Computed values

## In-Zn-O in the amorphous phase (In:Zn at. ratio 1:1), pristine, quenched model 5
HSE06 ΔSCF on r2SCAN geometries results
remark: such values missed their lab check; a learned potential made the glass
change in the average core-level separation Eb(O 1s) − Eb(In 3d) compared with the In2O3 crystal: -0.07 eV
change in the average core-level separation Eb(O 1s) − Eb(Zn 2p) compared with the ZnO crystal: -0.52 eV